We ran r2SCAN+rVV10 on a C atom (in C9H23HfN3; bonded to H, N and C) of the adsorbed product of the step O-Hf(NEtMe)3* + H → O-Hf(NEtMe)2(NMeCHMe)* + H2 (earlier: Hf(NEtMe)4 binds at O-H and loses NEtMe as HNEtMe) on OH-terminated α-cristobalite SiO$_{2}$(101) bearing 4.9 single Si–OH groups per square nanometer (surface concentration Γ = 0.61 nm⁻²) (remark: the product may have lower forms) and found that its bond length d(C-H) is 1.08 Å, its bond length d(C-N) is 1.37 Å, its bonded C–C distance is 1.48 Å and its height above the topmost non-hydrogen atom of the adsorbate-free surface is 2.5 Å.